Compound & System & Functional & Remark & net GPC (Ru, 300 °C) [atoms/nm²] \\
\hline
thermal ALD cycle RuCp(CO)2Et/purge/H$_{2}$O/purge for Ru growth on Ru(10-11) & doses: 10 Pa for 2 s then 100 Pa for 10 s, with 5 s purges & a mean-field microkinetic model on RPBE//rev-vdW-DF2 (worse than guessing on published processes) & this model missed its lab check; the model has no sink for the precursor's carbon, so any that stays limits growth; no growth of Ru; that may be false, as this functional puts deposition too far uphill & 0.048 \\